DFT results

monoclinic BaTa₂Sb₂O₁₁ [Cm]; PBEsol; calculated smallest direct gap: 2.405 eV
BeLi2SiTe4 [I-42m]; MACE-MPA-0 (machine-learned potential); lowest zone-center optical phonon frequency (negative if imaginary): 63.97 cm⁻¹
monoclinic gold bromide (AuBr₃) [P2₁/c]; HLE17; hole effective mass (harmonic mean over directions): 2.971 m0
orthorhombic Na₄Si₃Ge [Pmm2], biaxially strained by -1% in the (010) plane; r2SCAN; mean density of states in a window of roughly ±0.2 eV centred on EF: 0.248 states/eV per atom; strain energy Es: 1.274 meV atom⁻¹; ⟨σ∥⟩ (tension positive): -0.914 GPa